First-principles data

According to detailed balance with unit sticking on optB88-vdW//rev-vdW-DF2, C2H6* on Ru(10-15) (remark: the same calculation in rev-vdW-DF2 missed its lab check on binding energies) has a log₁₀ of the desorption rate coefficient in s⁻¹ at 200 °C of 9.7, a log₁₀ of the desorption rate coefficient in s⁻¹ at 300 °C of 10.5 and a log₁₀ of the desorption rate coefficient in s⁻¹ at 400 °C of 11.0.
According to HSE06 hybrid DFT, one added water molecule (whole or as two hydroxyls) in amorphous Ga-Zn oxide (Ga:Zn = 5:1) (at a site beside a void where it rests at charge 0 as two hydroxyls, with O bonded to Ga at 1.90 Å, Ga at 1.93 Å, Zn at 2.18 Å, and O bonded to Ga at 1.89 Å) (remark: a learned potential made the glass; not checked against measurements, and a related check on crystals missed; one site in one model; includes a lasting rearrangement of the glass) has a relative energy of the two-OH form (intact molecule taken as zero) of -0.03 eV.
According to HSE06 hybrid DFT, Si adatom on a freestanding 2H-WS2 monolayer (remark: such values missed their lab check) has a (2+/1+) double donor level above the valence band of 0.19 eV, a (2+/1+) double donor level below the conduction band of 2.17 eV, an ε(+2/+1) vs. vacuum of -5.92 eV, a (1+/0) donor level above the valence band of 1.02 eV, a donor ionization energy (1+/0) of 1.34 eV and an ε(+1/0) vs. vacuum of -5.10 eV.
At the optB86b-vdW level, a parallel bilayer of BN in Ab Bc stacking (at +1% biaxial strain, sites lettered from the bottom, anions in capitals) (remark: not checked against measurements) shows a potential step (top vacuum minus bottom vacuum) of 146.6 mV, an ω_shear (rigid layers) of 36.3 cm⁻¹, an out-of-plane rigid-layer mode frequency of 87.9 cm⁻¹ and an average electrostatic potential at the top-layer atoms relative to the bottom-layer atoms of 142.2 mV.
According to HSE06 hybrid DFT, Sb replacing N (SbN) in β-Si3N4 (in its lowest form at each charge) (remark: not checked against measurements) has a (0/-2) charge transition level above the VBM at -1.5% hydrostatic volume change of 4.685 eV, a (0/-2) charge transition level above the VBM at +1.5% hydrostatic volume change of 4.717 eV, a defect level E(0/-2) − E_v, (001) biaxial strain of -2% of 4.469 eV, a defect level E(0/-2) − E_v, (001) biaxial strain of +2% of 4.860 eV, an ε(0/-2) − E_VBM for the lowest-energy orientation under [100] uniaxial stress at -1% strain of 4.720 eV and an ε(0/-2) − E_VBM for the lowest-energy orientation under [100] uniaxial stress at +1% strain of 4.767 eV.
At the harmonic transition-state theory on r2SCAN+rVV10//rev-vdW-DF2 level, the reaction dmap* → CH3N(CH2)CH2CH(CH3)O* + H* on Ni-terminated δ-Ni2Si(100) (axes b < a < c) (dmap: 1-dimethylamino-2-propoxide) (remark: the same calculation in rev-vdW-DF2 missed its lab check on barriers) shows a log10 of the forward rate coefficient in s⁻¹ at 200 °C of 3.7, a log10 of the forward rate coefficient in s⁻¹ at 300 °C of 5.3, a log10 of the forward rate coefficient in s⁻¹ at 400 °C of 6.5 and a log10 k_b (s⁻¹ per site, unit coverages) at 300 °C of 7.3.
At the rev-vdW-DF2//r2SCAN+rVV10 level, the removal of one surface atom as YCl3(g) on initially clean bixbyite Y2O3(111) with 3.1 O atoms per nm² each replaced by 2 Cl (1.94 nm² cell) (remark: not checked against measurements; a rebuilt layer, which a real surface needn't reach; an upper bound) shows a removal energy at the easiest site found, with any ligands taken from the surface of 6.86 eV.
At the a collision-limit estimate on CCSD(T)//PBE0-D3(BJ) level, the gas-phase reaction PMe2(nPr) → PMe2 + nPr (remark: not checked against measurements) shows a log10 of the upper-bound first-order rate constant (s⁻¹) in the high-pressure limit at 200 °C of -13.1, a log10 of the upper-bound first-order rate constant (s⁻¹) in the high-pressure limit at 300 °C of -7.3 and a log10 of the upper-bound first-order rate constant (s⁻¹) in the high-pressure limit at 400 °C of -3.3.
According to PBE0-D3(BJ)//ωB97X-D3(BJ), gaseous CdMe2 (name: dimethylcadmium) (remark: not checked against measurements) has an AIE of 8.40 eV.
According to rev-vdW-DF2, CH3C(C)O* on Rh(111) has a net atoms-in-molecules (AIM) charge of the adsorbate of -0.55 e, a Δφ on adsorption at 1.01 nm² per adsorbate of -0.35 eV and a highest unscaled harmonic adsorbate frequency ω_max of 3042 cm⁻¹.
According to r2SCAN+rVV10, polar orthorhombic (Pca21) Hf0.5Zr0.5O2 (stress-free, one quasi-random Hf16Zr16O64 cell, uniform polarization reversal with the polar and spacer layers swapping roles) (remark: this method missed its lab check; another path to the same state is lower; real films switch at far lower fields) has a forward-switching intrinsic E_c, from the steepest gradient of the energy–polarization path of 17.2 MV/cm and an E_c,int from the path's maximum slope, backward direction of 17.3 MV/cm.
According to r2SCAN meta-GGA, an O atom (bonded to 2 In and 2 Zn at 1.88 to 2.25 Å) in amorphous In-Ga-Zn oxide (In:Ga:Zn = 3:1:1) (defect-free, quenched sample 3) (remark: such values missed their lab check; a learned potential made the glass) has a NQCC C_Q for ¹⁷O of -2.31 MHz and an electric field gradient asymmetry parameter of 0.20.
At the optB88-vdW//rev-vdW-DF2 level, surface decomposition of AlH(CH3)Cl* to AlH(CH3)* + Cl* on the Al termination of Al3Ta(110) (remark: the same calculation in rev-vdW-DF2 missed its lab check; the top lies below the separated reactants or products) shows an activation energy (E_a) relative to the adsorbed reactant state of 0.40 eV and an apparent activation energy relative to the gas-phase reactant of -1.57 eV.
At the PBEsol ΔSCF on HSE06 geometries level, a Si atom (bonded to 3 O at 1.61 to 1.62 Å and 1 Si at 2.40 Å; 0.1 Å into the Si from the interface) in a stack of SiO2-covered Si(001) (remark: atoms' shifts narrowly missed their lab check; one small model of the interface; the frozen core made Si's shifts 12% too large in test molecules) shows a Si 2p chemical shift from the average binding energy in the bulk-like region of the elemental Si of 2.08 eV, a Si 2p binding energy shift without final-state screening, measured from the average line inside the silicon of 0.91 eV and a final-state term of ΔE_B(Si 2p) relative to the mean line in the Si interior of 1.17 eV.
According to LAK, Bi1 O2 Y2 [I4/mmm, no. 139] (r2SCAN structure) has an average Fermi velocity of 12.7 ×10⁵ m/s.
At the r2SCAN+rVV10 level, the reaction Si-Si + H2O → Si-OH + H-Si of one molecule with one Si-Si bond in silicon-rich hydrogenated amorphous silicon nitride (SiN:H) with 13% H (modelled as Si52N56H16) (at one 2.58 Å bond picked as typical, with the attacked Si bonded to 3 N and 1 Si, and the leaving Si to 3 N and 1 Si at angles of 100°, 117° and 123° to the bond, at the transition state) (remark: the glass is a bond-switching model; other bonds change too; the highest of 2 saddles) shows an imaginary frequency ν‡ with the rest of the glass network frozen of 1313 cm⁻¹, an interatomic distance between the attacked and leaving silicon atoms of 2.97 Å, an internuclear distance r between the attacked silicon and the oxygen of the attacking molecule of 2.88 Å, a separation of the migrating hydrogen from the molecule-derived oxygen of 1.42 Å and a distance between the leaving Si and the transferred H of 2.03 Å.
According to r2SCAN+rVV10, the etch step *WOF2 + *F → WOF3(g) (the W is an adatom, and takes F from the terrace) on (110) surface of tungsten carrying 8.0 F per nm² on the terrace (1.13 nm² cell) (remark: not checked against measurements; a higher saddle may lie on the way; the open-shell product is less sure; the saddle may be that of another motion) has an E_a,overall (largest rise from any state to a later one, incl. desorption) of 4.59 eV.
According to DFT (PBEsol), wurtzite GaN with Mg on 25% of the cation sites and Ti on 25% of the cation sites (stress-free, one quasi-random Ga24Mg12Ti12N48 cell, single domain) (remark: the same calculation in r2SCAN+rVV10 missed its lab check) has a piezo coefficient d33 of 9.5 pm/V, a piezo coefficient d31 of -3.8 pm/V, a piezo coefficient d15 of -3.1 pm/V and an effective piezoelectric coefficient d33,f of a clamped film along c of 5.86 pm/V.
At the PBE0-D3(BJ) level, the gas-phase reaction Zr(CH2Ph)Cl3 → ZrCl3 + CH2Ph (remark: not checked against measurements) shows an enthalpy of bond dissociation at 298 K of 254.8 kJ mol⁻¹ and a ΔS(298 K, 1 bar) for the reaction of 176 J/(mol K).
At the ωB97M-V/C-PCM//B3LYP-D4 level, aqueous-phase Si–O bond scission in the SiO2 cluster model Si(OSiH3)2F-OSiH3 by HF in the presence of H3PO4 (3 further explicit waters, etchant at 1 mol/L, its parts already together, associative path) (remark: this method missed its lab check) shows a Gibbs free energy barrier at 25 °C (largest rise from the reactants or any preceding minimum) of 71.3 kJ mol⁻¹ and a log10 of the reaction rate per bond in 1/s from the Eyring equation at 25 °C with the preassociated etchant complex at 1 M of 0.3.
At the optB88-vdW//rev-vdW-DF2 level, the (201) surface of PtSi [Pnma] (outer planes as cut: Pt/Si/Si/Pt at depths of 0.0/0.3/0.6/0.9 Å, axes: 5.7 × 3.6 × 6.0 Å) (remark: not checked against measurements) shows a surface energy γ of 1.53 J m-2.
According to detailed balance with unit sticking on rev-vdW-DF2, CO2/MoSi2(10-11) (hexagonal phase, Si termination) (remark: this method missed its lab check on binding energies) has a log₁₀ of the desorption rate coefficient in s⁻¹ at 200 °C of 10.5, a log₁₀ of the desorption rate coefficient in s⁻¹ at 300 °C of 11.6 and a log₁₀ of the desorption rate coefficient in s⁻¹ at 400 °C of 12.3.
At the ωB97M-V/SMD//B3LYP-D4 level, the intermediate in the aqueous cleavage of the Hf-O bond of Hf(OH)3-OZr(OH)3 (a cluster model of doped or mixed HfO2) by HCl (3 further explicit waters, etchant at 1 mol/L, its parts already together, a path on which the metal first binds the new group; at this point: with the bond whole and a new group other than water on the metal) shows a Wiberg bond order (WBO) of the hafnium–oxygen bond to the leaving group of 0.45, a net atomic charge of the hafnium centre from intrinsic atomic orbitals of 1.62 e, a leaving O atom charge (IAO) of -0.82 e and a WBI of the newly formed Hf–Cl bond of 0.60.
According to B2GP-PLYP-D3(BJ)//ωB97X-D3(BJ), the gas-phase ion-pair process e⁻ + W(CO)2(NO) → W(CO)2⁺ + NO⁻ + e⁻ (remark: not checked against measurements; spin-contaminated; a ground state's spin is unsure) has a thermodynamic threshold (T = 0 K) of 10.90 eV.
At the ωB97M-V//PBE0-D3(BJ) level, the gas-phase reaction W(CH3)6 → W(CH2)(CH3)4 + CH4 (remark: this method missed its lab check on main-group barriers) shows an activation enthalpy at 298 K (one step) of 142.5 kJ mol⁻¹.
At the PBE0-D3(BJ)/SMD//B3LYP-D4 level, the cleavage of the In–As bond by aqueous OH⁻ in the InCl2(H2O)-AsH2 cluster model of InAs (3 further explicit waters, etchant at 1 mol/L, hydrolysis) (remark: this method missed its lab check; the change with temperature is unreliable; the metal has fewer neighbors than in many solids, so may react far more easily than its film; the metal may hold too few waters; ωB97M-V's barriers on metals are below measured ones) shows a log10 of the pseudo-first-order Eyring rate constant per bond in s⁻¹ at 80 °C and 1 mol/L etchant of -3.7.
According to r2SCAN + Boltzmann transport, (110) face of CsCl-type RuSi with an isolated O adatom in each surface cell (96 Å² surface cell) (remark: this method missed its lab check on pure metals; a wider cell would probably scatter more) has a surface diffuseness 1 − p (0 = fully specular) of 0.372, a direction-averaged (ρ − ρ_bulk)·d per surface of a thick film of 12.21 μΩ cm nm, a dρ/d(1/t) per surface in the thick-film limit, J ∥ [001] of 6.51 μΩ cm nm, a dρ/d(1/t) per surface in the thick-film limit, J ∥ [1-10] of 18.14 μΩ cm nm, a non-specular (diffuse) scattering cross section per defect of 9.4 Å² and a Δ(ρt) relative to the clean surface, per defect per nm² of 3.09 μΩ cm nm.
According to r2SCAN meta-GGA, the I interstitial (I_{i}) in Cu [Fm-3m, no. 225] (I takes a site of Cu and pushes that atom out, under 1 bar of I2, if no compound forms) (remark: not checked against measurements; the small cell strains the interstitial, raising its energy) has a log10 of the equilibrium concentration of dissolved I in atoms per host atom at 100 °C of -88.8, a log10 of the equilibrium concentration of dissolved I in atoms per host atom at 400 °C of -50.8 and a log10 of the equilibrium concentration of dissolved I in atoms per host atom at 800 °C of -33.1.
According to r2SCAN + Landauer transport, the hcp Ru(0001) / 7 atomic planes of Ta-terminated WC-type TaN(0001) / hcp Ru(0001) junction (listed from the bottom up, matched at 16:13:16 surface cells, strained by up to 1.4%, each crystal's close-packed rows turned from the last one's by 14° then 14°) (remark: this method missed its lab check on sharp joins of pure metals; an idealized interface) has a resistance-area product of 40.1 fΩ m², a mean electron reflectance of 98.5 % and an areal Landauer conductance of 0.02458 ×10¹⁵ S/m².
At the HSE06 hybrid DFT level, a single H2O inserted as an intact molecule or an OH pair into a low-density (5.24 g/cm³) a-InGaZnO4 model (at a site beside a void where it rests at charge 0 as two hydroxyls, with O bonded to Zn at 1.99 Å, Zn at 2.04 Å, In at 2.25 Å, and O bonded to Zn at 2.02 Å, In at 2.18 Å, Fermi level at the conduction band minimum, against water vapour) (remark: a learned potential made the glass; not checked against measurements, and a related check on crystals missed; without dispersion; one site in one model) shows an E^f (q = 0) of -0.90 eV.
According to HSE06 hybrid DFT, polar Pca2₁ HfO2 containing Dy on 6.25% of cation sites together with compensating O-site vacancies on 1.56% of O sites (stress-free, one quasi-random Hf30Dy2O63 cell) (remark: not checked against measurements; 4f levels left out) has a calculated band gap (counting any defect levels) of 5.00 eV.
According to r2SCAN meta-GGA, MgAlSi [Pnma] (r2SCAN structure, axes b < a < c) has a G/A (ballistic) across (111) of 0.566 ×10¹⁵ S/m².